{"compound": "clean β-Ga2O3(010) surface", "system": "surface Ga atom (bonded to 5 O; 1.7 Å below the adsorbate-free surface's top heavy atom) beside reacted GaEt3 (split into C4H10Ga (on O) and C2H5 (on Ga)), areal coverage of 0.73 per square nanometer", "method": "r2SCAN ΔSCF on r2SCAN+rVV10 geometries", "remark": "its lab check passed, but had no case like this; the surface is metastable, as it has a lower form; other products may be lower", "gallium 2p3/2 core-electron binding energy shift (ΔCEBE) from the same level in the substrate [eV]": 0.39, "ΔBE_initial(Ga 2p3/2) vs. substrate peak [eV]": 0.44, "ΔBE_final(Ga 2p3/2) vs. substrate peak [eV]": -0.05}
{"compound": "bare GaN(10-10)", "system": "surface Ga atom (bonded to 3 N, and to F of the adsorbate; 0.2 Å below the adsorbate-free surface's top heavy atom) beside reacted hexafluoroacetylacetone (enol) (split into C5HF6O2 (on Ga and N) and H (on N)), coverage 1.01 per nm²", "method": "r2SCAN ΔSCF on r2SCAN+rVV10 geometries", "remark": "its lab check passed, but had no case like this; other products may be lower", "gallium 2p3/2 core-electron binding energy shift (ΔCEBE) from the same level in the substrate [eV]": 1.39, "ΔBE_initial(Ga 2p3/2) vs. substrate peak [eV]": 1.15, "ΔBE_final(Ga 2p3/2) vs. substrate peak [eV]": 0.24}
{"compound": "amorphous Al2O3 with 7.2 F per nm²", "system": "Ga atom (bonded to 3 C, and to O of the surface) of intact adsorbed GaEt3, coverage 0.90 per nm²", "method": "r2SCAN ΔSCF on r2SCAN+rVV10 geometries", "remark": "not checked against measurements; one small patch, and a learned potential made the glass; the surface is metastable, as it has a lower form; a bond of the surface opens", "core-electron binding-energy shift, Ga 2p3/2, relative to Ga bonded to 3 C in GaEt3 gas [eV]": 1.10, "initial-state part of the Ga 2p3/2 shift (relative to Ga bonded to 3 C in gaseous GaEt3) [eV]": 1.89, "final-state (screening) part of the Ga 2p3/2 shift (relative to Ga bonded to 3 C in gaseous GaEt3) [eV]": -0.79}
{"compound": "amorphous InGaZnO4 bearing 6.9 OH groups per square nanometer", "system": "surface Ga atom (bonded to 5 O; 4.8 Å below the adsorbate-free surface's top heavy atom) beside the adsorbed product of the step O-H* + O-Ta(NMe2)4* → (O)2Ta(NMe2)3* + HNMe2 (earlier: Ta(NMe2)5 binds at O-H and loses NMe2 as HNMe2), areal coverage of 0.86 per square nanometer", "method": "PBEsol ΔSCF on r2SCAN+rVV10 geometries", "remark": "its lab check passed, but had no case like this; one small patch, and a learned potential made the glass; the surface is metastable, as it has a lower form; the product may have lower forms", "gallium 2p3/2 core-electron binding energy shift (ΔCEBE) from the same level in the substrate [eV]": 0.01}